DFT results

Crystal & Space group & Case & Method & Result \\
\hline
Sn$_4$Hg$_2$S$_3$Te$_3$ & Pm, monoclinic & pressure: 3 GPa & DFT-PBEsol & average volume per atom 27.0 A^3/atom \\
Mg$_2$Sc$_6$O & Fm-3m, cubic & - & DFT-HSE06 & computed electronic band gap 0.00 eV \\
LuScH2Br4 & P-6 & - & rev-vdW-DF2 & average volume per atom 20.1 A^3/atom \\
NbSn2Se6 & C2/m & on the lattice of NbSn2S6 & r²SCAN+D3(BJ) & density of states within about 0.2 eV of the Fermi energy 0.198 states/eV per atom \\